Computed values

MgI2 (magnesium iodide) (P3m1), two-dimensional (2D) nanosheet, 1L; HSE06+D3; effective mass of electrons: 0.38 m₀
TiSnPtSe6 (titanium tin platinum selenide) (P312); r²SCAN (remark: doubtful); effective mass of electrons: 1.12 m₀
HfS2 (hafnium sulfide) (R-3m); LDA; effective mass of electrons: 0.38 m₀
KRb3Li4Te4 (potassium rubidium lithium telluride) (I4mm); HSE06; effective mass of electrons: 0.25 m₀
Zn4Hg2Cd2SeS7 (Pm); PBEsol; effective mass of electrons: 0.09 m₀
Pt2ZrS2Se4 (Cm); r2SCAN+rVV10; effective mass of electrons: 0.43 m₀
Ga2InTe2Se (Cm), two-dimensional (2D) nanosheet, 2 ML; PBEsol+D3; effective mass of electrons: 0.23 m₀
Al2SiTe (I-42d); HISS (remark: doubtful); effective mass of electrons: 0.33 m₀
CsKAgSb (Ama2); r²SCAN; effective mass of electrons: 0.69 m₀
VInO4-V; PBEsol; effective mass of electrons: 2.44 m₀
BaBi2F12 (barium bismuth fluoride) (P-1), two-dimensional (2D) nanosheet, 1L; HSE06+D3(BJ); effective mass of electrons: 1.20 m₀
Ag2CrGaF8 (silver chromium gallium fluoride) (Cmmm); PBEsol; effective mass of electrons: 0.57 m₀
Cs3KSc4Te8 (cesium potassium scandium telluride) (Imm2); PBEsol (remark: doubtful); effective mass of electrons: 0.56 m₀
Ag2WSe4 (silver tungsten selenide) (I-42m), two-dimensional (2D) nanosheet, 1L; r2SCAN+rVV10; effective mass of electrons: 2.08 m₀
WSSe (P-6m2); r2SCAN+D3(BJ); effective mass of electrons: 0.42 m₀
pyrochlore-type In2Si2O7; vdW-DF; effective mass of electrons: 0.30 m₀